Cs4AuLiAs2 (C2/m)
functional: DFT (PBEsol)
remark: doubtful
⟨ε∞⟩: 7.300
n∞ (orientational average): 2.702

Zr6AlN (R-3)
functional: mBEEF
formation energy: -0.57 eV atom⁻¹

ordered CdSe0.75Te0.25 (R3m)
functional: DFT (r2SCAN)
formation energy: -0.70 eV atom⁻¹

InSc2Se (R-3m)
functional: PET-MAD-S 1.6 (machine-learned potential)
remark: without LO-TO splitting
highest Γ-point phonon frequency: 259 cm⁻¹